Compound  Case  Functional  Remark  Result
a-InGaZnO (In:Ga:Zn = 2:3:1)  O atom (bonded to 1 In and 2 Ga; 3.08 Å from the defect) at an O vacancy holding one H (charge +1; as H on metal; the missing O was bonded to 1 In and 2 Ga; nearest metals Ga at 1.8 Å, In at 1.9 Å, Ga at 2.8 Å, Ga at 3.3 Å and Ga at 3.4 Å)  LAK on r2SCAN geometries  such values missed their lab check; a learned potential made the glass  quadrupole coupling C_Q of ¹⁷O 4.83 MHz
non-crystalline In-Zn oxide of metal composition In:Zn = 2:1  O atom (bonded to 3 In; 2.91 Å from the defect) at interstitial H (charge -1; as H on metal; nearest metals Zn at 1.7 Å, In at 1.9 Å, In at 2.7 Å, In at 3.1 Å and In at 3.2 Å)  r2SCAN  such values missed their lab check; a learned potential made the glass; usually not the lowest form at this charge  quadrupole coupling C_Q of ¹⁷O 4.24 MHz; field-gradient asymmetry η 0.59
non-crystalline In-Ga oxide of metal composition In:Ga = 3:1  O atom (bonded to 3 In and 1 Ga; to 2 In and 2 Ga without the defect; 3.57 Å from the defect) at an O vacancy (charge 0; the missing O was bonded to 2 In and 2 Ga; nearest metals Ga at 1.7 Å, In at 2.3 Å, Ga at 2.4 Å, In at 2.5 Å and Ga at 3.5 Å)  LAK on r2SCAN geometries  such values missed their lab check; a learned potential made the glass; the structure isn't a minimum in HSE06; it may ionize in a larger cell  quadrupole coupling C_Q of ¹⁷O -3.02 MHz
non-crystalline Ga-Zn oxide of metal composition Ga:Zn = 2:1  O atom (bonded to 2 Ga and 1 Zn; 3.62 Å from the defect) at an O vacancy holding two H (charge +2; as one H on metal and a hydroxyl; the missing O was bonded to 2 Ga and 1 Zn; nearest metals Zn at 1.7 Å, Ga at 1.8 Å, Ga at 3.1 Å, Ga at 3.3 Å and Ga at 3.3 Å)  LAK on r2SCAN geometries  such values missed their lab check; a learned potential made the glass; includes a lasting rearrangement of the glass  quadrupole coupling C_Q of ¹⁷O 3.14 MHz
non-crystalline In-Ga oxide of metal composition In:Ga = 2:1  O atom (bonded to 3 In and 1 Ga at 1.86 to 2.32 Å), defect-free, melt-quenched sample 8  LAK on r2SCAN geometries  such values missed their lab check; a learned potential made the glass  quadrupole coupling C_Q of ¹⁷O -3.40 MHz
non-crystalline In-Zn oxide of metal composition In:Zn = 5:1  O atom (bonded to 3 In and 1 Zn; 3.31 Å from the defect) at interstitial H (charge -1; as a hydroxyl; nearest metals Zn at 2.4 Å, In at 2.6 Å, In at 2.6 Å, In at 2.7 Å and In at 2.9 Å)  r2SCAN  such values missed their lab check; a learned potential made the glass; metals trap two of the electrons, and in HSE06 such forms are almost never as stable as charge +1; includes a lasting rearrangement of the glass  quadrupole coupling C_Q of ¹⁷O 3.28 MHz; field-gradient asymmetry η 0.72
a-InGaZnO (In:Ga:Zn = 2:1:3)  O atom (bonded to 4 Zn; 3.07 Å from the defect) at interstitial H (charge +1; as a hydroxyl; nearest metals Zn at 2.5 Å, Zn at 2.5 Å, Zn at 2.6 Å, In at 2.7 Å and In at 3.2 Å)  HSE06 on r2SCAN geometries  such values missed their lab check; a learned potential made the glass; includes a lasting rearrangement of the glass  quadrupole coupling C_Q of ¹⁷O 2.15 MHz